| Crystal | Symmetry | Case | Theory | Remark | Result |
|---|---|---|---|---|---|
| Sb<sub>4</sub>TeSe<sub>3</sub>I<sub>4</sub> | P3m1 | - | HSE06+D3 | - | density 5.505 g/cm³; mean distance to the nearest neighbour 2.894 Å; lattice constant a 8.287 Å; lattice constant c 6.894 Å; mean distance from the I site to its 3 nearest neighbours 3.167 Å |
| LuScH2ClI3 | P3m1, no. 156 | - | HSE06+D3 | - | density 5.653 g/cm³; mean distance to the nearest neighbour 2.558 Å; lattice constant a 3.788 Å; lattice constant c 30.16 Å; mean distance from the Lu site to its 3 nearest neighbours 2.188 Å |
| Ba<sub>4</sub>Zr<sub>3</sub>Te<sub>10</sub> | I4/mmm | - | DFT (r2SCAN) | - | density 5.480 g/cm³; mean distance to the nearest neighbour 3.017 Å; lattice constant a 5.648 Å; lattice constant c 39.88 Å; mean distance from the Te site to its first shell of neighbours 2.853 Å |
| Ge<sub>2</sub>MgSSe<sub>2</sub> | P-3m1 | - | DFT (PBEsol) | - | density 4.855 g/cm³; mean distance to the nearest neighbour 2.708 Å; lattice constant a 3.882 Å; lattice constant c 9.424 Å; mean distance from the Ge site to its 6 nearest neighbours 2.742 Å |
| Bi<sub>2</sub>Se<sub>5</sub> | C2/m | - | rev-vdW-DF2 | - | density 6.480 g/cm³; mean distance to the nearest neighbour 2.712 Å; lattice constant a 13.37 Å; lattice constant b 3.915 Å; lattice constant c 8.386 Å; β of the conventional cell 108.4 ° |
| ZrMo<sub>4</sub>Se<sub>10</sub> | P-3m1 | - | r²SCAN+rVV10 | - | density 6.585 g/cm³; mean distance to the nearest neighbour 2.573 Å; lattice constant a 3.432 Å; lattice constant c 31.27 Å; mean distance from the Mo site to its 6 nearest neighbours 2.558 Å |
| Cu<sub>3</sub>AuAg<sub>2</sub>Zn<sub>8</sub> | Pm | at 5 GPa | DFT (r2SCAN) | doubtful: the cells may differ in a second way, such as a distortion that only some of them made, so their differences needn't come from the stated change | density 9.788 g/cm³; mean distance to the nearest neighbour 2.592 Å; shortest distance from Zn to its first shell of neighbours 2.548 Å; longest distance from Zn to its first shell of neighbours 2.852 Å; change in volume -8.486 % |
| Ca2TiSe4 | Cmmm | - | DFT (r2SCAN) | - | density 3.849 g/cm³; mean distance to the nearest neighbour 2.698 Å; lattice constant a 8.509 Å; lattice constant b 11.53 Å; lattice constant c 3.904 Å; mean distance from the Ti site to its 6 nearest neighbours 2.625 Å |